Simulation summary

r2SCAN meta-GGA run on VMn4Ga3 [P4/mmm] finished: C11 = 123 GPa, C12 = 97.2 GPa, C13 = 71.5 GPa, C33 = 120 GPa, C44 = 85.4 GPa, C66 = 85.3 GPa
r2SCAN meta-GGA run on strontium tin oxide (SrSnO3) [P21/m] finished: C44 = 38.4 GPa, C55 = 27.8 GPa, C66 = 59.3 GPa, C15 = 27.4 GPa, C25 = 8.6 GPa, C35 = 30.2 GPa
r2SCAN meta-GGA run on yttrium platinum silicide (Y4Pt3Si) [Pmm2] finished: C11 = 131 GPa, C12 = 89.7 GPa, C13 = 77.4 GPa, C22 = 143 GPa, C23 = 93.2 GPa, C33 = 155 GPa
r2SCAN meta-GGA run on ordered CuTe0.5Se0.5 [R3m] finished: C11 = 83.2 GPa, C12 = 62.2 GPa, C13 = 58.8 GPa, C33 = 90.0 GPa, C44 = 8.1 GPa, C14 = -5.4 GPa